{"compound": "HfTiCr2N4", "space_group": "P2/m", "system": "on the lattice of HfTiV2N4", "method": "optB88-vdW", "DOS near EF (about ±0.2 eV) [states/eV per atom]": 0.273, "spin polarisation of the electronic states near the Fermi level [%]": -57.78, "largest single-site spin moment (m_max) [μ_B]": 2.388}
{"compound": "rhombohedral hafnium zirconium vanadium selenide HfZr₂VSe₈", "space_group": "R3m, rhombohedral", "system": "pressure: 4 GPa", "method": "DFT-PBEsol", "mean atomic volume [Å3/atom]": 19.6}
{"compound": "orthorhombic tantalum molybdenum rhenium sulfide TaMo₂ReS₈", "space_group": "Pmm2, orthorhombic", "system": "+2% biaxial strain parallel to (010)", "method": "PBE+D3(BJ)", "mean atomic volume [Å3/atom]": 18.1}
{"compound": "trigonal ZrSSe", "space_group": "P3m1, trigonal", "method": "rev-vdW-DF2", "mean atomic volume [Å3/atom]": 23.8}